Calculated properties

When an O atom (of a hydroxyl; neighbours In at 2.08 Å (which has 5 O), In at 2.32 Å (6 O), In at 2.39 Å (6 O); H at 1.013 Å; 1.01 Å from the defect) at interstitial H (charge +1; as a hydroxyl; nearest metals Zn at 2.5 Å, In at 2.6 Å, In at 2.6 Å, In at 2.7 Å and In at 3.1 Å) in amorphous indium zinc oxide with an atomic In:Zn ratio of 1:1 (broadening of 1 eV, energy axis shifted so the ZnO peak matches experiment) is calculated with LAK with a full core hole on r2SCAN geometries (remark: not checked against measurements; a learned potential made the glass; includes a lasting rearrangement of the glass), the peak cross-section of the O K-edge absorption (1st of 3 peaks) is 0.86 Mb, the peak cross-section of the O K-edge absorption (2nd of 3 peaks) is 1.11 Mb and the peak cross-section of the O K-edge absorption (3rd of 3 peaks) is 0.84 Mb.